With the DFT code (rVV10), we obtain for AlPO4 with the LAU topology at 270 K and 1 bar (pure Kr) a barrier through the crystal of 4.16 RT and a log10 of the Henry constant in mmol/(g bar) of 1.78.